DFT results

crystal; space group; case; functional; remark; result
a-InGaZnO (In:Ga:Zn = 1:4:1); -; "Ga atom (bonded to 5 O; 2.59 Å from the defect) at an O vacancy holding two H (charge +2; as one H on metal and a hydroxyl; the missing O was bonded to 3 Ga and 1 Zn; nearest metals Ga at 1.8 Å, Ga at 2.0 Å, Ga at 2.4 Å, Zn at 2.7 Å and Ga at 3.5 Å)"; DFT (r2SCAN); "such values missed their lab check; a learned potential made the glass; the sign means little, as η is near 1"; "⁷¹Ga QCC (C_Q) -13.6 MHz; quadrupolar asymmetry 0.92"
first transition state in the aqueous cleavage of the Si-N bond of Si(NH2)2F-N(SiH3)2 (a cluster model of silicon nitride) by OH⁻ with N(CH3)4⁺; -; "3 further explicit waters, etchant at 1 mol/L, its parts already together, associative path; at this point: Si-O forms and H transfer"; ωB97M-V/SMD//B3LYP-D4; -; "Wiberg bond order between the central Si and the leaving N 0.70; central Si atomic charge (IAO) 1.81 e; IAO partial charge of the leaving nitrogen atom -1.34 e; Wiberg index for the partially formed Si-O bond 0.15"
water-induced Si–O bond rupture facilitated by aqueous NH3 in the organosilicate low-k model compound Si(OSiH3)(CH3)2-OSiH3; -; 3 additional explicit water molecules, 1 M etchant, associative mechanism; ωB97M-V/C-PCM//B3LYP-D4; this method missed its lab check; "relative Gibbs energy of the pre-reactive complex (25 °C, separated reactants as zero) 41.8 kJ mol⁻¹; free energy of TS1 (Si–O formation with H transfer) relative to the isolated reactants at 25 °C 85.5 kJ mol⁻¹; free energy of the adduct intermediate relative to the isolated reactants at 25 °C 80.0 kJ mol⁻¹; Gibbs free energy of TS2 (Si–O bond cleavage) relative to the separated reactants at 25 °C 92.4 kJ mol⁻¹; Gibbs energy ΔG of the post-reactive complex relative to the reactants at infinite separation (25 °C) 39.7 kJ mol⁻¹"
solid Ni(hfac)2(MeCN)2; -; molecular crystal, space group Cmce, 2 formula units per primitive cell; rev-vdW-DF2; -; "density ρ 1.842 g/cm^3; shortest unit-cell edge 7.034 Å; second-smallest lattice parameter, median(a, b, c) 13.840 Å; length of the longest crystallographic axis 20.552 Å"
the aqueous cleavage of the Ge-F bond of Ge(OH)3-F by HF with H3O⁺; -; 3 further explicit waters, etchant at 1 mol/L, its parts already together, associative path; ωB97M-V/C-PCM//B3LYP-D4; "this method missed its lab check; the change with temperature is unreliable"; log10 of the reaction rate per bond in 1/s from the Eyring equation at 80 °C with the preassociated etchant complex at 1 M 5.8
H-terminated Si(110) (one H per surface Si) after addition of 4.8 HCl per nm²; -; recoil ejection of Cl from the surface, Cl knocked outward at 0° to the surface normal, no atom higher, 1 Cl-Si bond to the substrate, 1.25 nm² supercell at 0 K; r²SCAN molecular dynamics; "this method missed its lab check on differences between elements' cohesive energies; from the kinematics of one elastic head-on hit from behind, so not a sputtering threshold"; "minimum He ion energy needed to transfer the threshold recoil energy 12.7 eV; minimum Ne ion energy needed to transfer the threshold recoil energy 5.02 eV; minimum Ar ion energy needed to transfer the threshold recoil energy 4.66 eV; minimum Kr ion energy needed to transfer the threshold recoil energy 5.56 eV; minimum Xe ion energy needed to transfer the threshold recoil energy 6.93 eV; threshold incident electron energy Eth for knock-on ejection 70.2 keV"
hydroxylated α-Al2O3(0001) slab carrying 15.3 bridging OH groups per square nanometer of surface; -; "surface O atom (bonded to H and 2 Al, and to Al of the adsorbate; donating 2 H bonds to O; level with the adsorbate-free surface's top heavy atom; one of 2 alike) beside the adsorbed product of the step O-AlMeCl* + O3 → O-AlCl(OOOMe)* (earlier: AlMe2Cl monomer binds at O-H and loses Me as CH4), areal coverage of 0.73 per square nanometer"; HSE06 ΔSCF on r²SCAN+rVV10 geometries; "its lab check passed, but had no case like this; the product may have lower forms"; "O 1s BE (vs. E_vac of the adsorbate-free surface, one-point calibration to experiment) 536.44 eV; binding energy offset of the oxygen 1s photoemission peak from the substrate's own peak 2.29 eV"
Ga3AlP4; P-43m; Pd on Ga's site, an ordered alloy; hybrid DFT (HSE06); -; PL FWHM (300 K, electron capture, initial charge 0) 0.25 eV
wurtzite AlN; P63mc; calcium incorporated on the aluminum sublattice adjacent to calcium incorporated on the aluminum sublattice (Ca(Al)–Ca(Al)), most stable geometry for each charge state; DD-r²SCAN; not checked against measurements; "relaxation volume in charge state 0 24.0 Å³; rate of change of formation energy with (001) in-plane biaxial tensile strain at charge 0 -611 meV/%; strain derivative of the defect formation energy for uniaxial stress along [100] (tensile strain positive), charge state 0, minimum over defect orientations -225 meV/%; rate of change of the formation energy with uniaxial-stress tensile strain along [100], q = 0, highest value over orientations -207 meV/%"
isolated W adatom on Cu(110) under 3% biaxial compressive strain; -; -; transition-state theory on r²SCAN+rVV10; "not checked against measurements; the adatom is metastable, as it's lower once it enters or rearranges the surface; the adatom is partly embedded, or the surface buckles under it; the prefactor is assumed, and may be tenfold off"; "single-path rate of place exchange between adatom and surface atom at 25 °C 2.7e+10 s⁻¹; single-path rate of place exchange between adatom and surface atom at 100 °C 8.1e+10 s⁻¹; single-path rate of place exchange between adatom and surface atom at 250 °C 2.8e+11 s⁻¹"
non-crystalline La2Si2O7; -; reaction La-O + NH3 → La-NH2 + H-O of one molecule with one La-O bond, one bond selected for low TS and product energies, r = 2.16 Å, CN(attacked La) = 6 O, CN(leaving O) = 3 La, angles to the bond at the leaving atom 127° and 138°; r²SCAN+rVV10; "this method missed its lab check on reaction energies; a learned potential made the glass; other bonds change too; the search is unsure in glasses with a metal; the attacked bond doesn't fully break"; "reaction free energy ΔG (T = 25 °C, p = 1 bar for each gas) 0.11 eV; reaction free energy ΔG (T = 400 °C, p = 1 bar for each gas) 0.69 eV; reaction free energy ΔG (T = 900 °C, p = 1 bar for each gas) 1.41 eV"
cubic SrTiO3; Pm-3m; calcium incorporated on the titanium sublattice (Ca(Ti)), growth conditions chosen to minimise the dopant's formation energy, chemical potentials of -5.31 eV (Ca) and -8.87 eV (Ti) referenced to the elements; r²SCAN with HSE06 band edges; not checked against measurements; "charge-state 0 formation energy (EF at the VB maximum) 3.32 eV; charge-state -2 formation energy (EF at the VB maximum) 4.66 eV; defect formation energy at mid-gap 1.33 eV"
the reaction Al(EtCp)I* → AlI* + (EtCp)* on Al/Co-terminated CoAl(110); -; -; harmonic transition-state theory on RPBE//rev-vdW-DF2; an adsorbate's ring lies on the surface, and has nearly left its metal; "log₁₀ of the forward rate constant kf (s⁻¹) at 200 °C 9.5; log₁₀ of the forward rate constant kf (s⁻¹) at 300 °C 10.1; log₁₀ of the forward rate constant kf (s⁻¹) at 400 °C 10.5"
solid Ni(C4H10O2PS2)2 (C4H10O2PS2 has SMILES CCOP(=S)([S-])OCC); -; P21/c phase, molecular solid, 2 formula units in each primitive cell; rev-vdW-DF2; "this method missed its lab check on differences between like compounds; melting and decomposition are ignored; this method overstates metal-organics' vapor pressures, on average over tenfold; a very soft mode may overstate the entropy and pressure; this functional's sublimation energies depend on the pseudopotentials"; common logarithm of the equilibrium vapor pressure in Pa at 125 °C -0.4
NH3(ads) on Rh(100); -; surface cell area 1.16 nm²; rev-vdW-DF2; -; "work function at a coverage of 6.9 per nm² 2.31 eV; average Bader charge per adsorbate at a coverage of 6.9 nm⁻² 0.01 e"
wurtzite ZnO with Li on 8.33% of the cation sites and Al on 8.33% of the cation sites; -; stress-free, one quasi-random Zn40Li4Al4O48 cell, lowest unconstrained path found for polarization reversal in 48 formula units; DFT-LDA; not checked against measurements; transition-state energy for polarization switching, relative to the initial polar state 49.4 meV per formula unit